Computed values

otherwise H-covered diamond(110), reaction SiH3* → SiH3(g) (desorption of a radical) at a surface C atom, a neighbouring C bears H, 1.07 nm² cell by r²SCAN+rVV10 => initial-state length of the breaking C–Si bond 1.96 angstrom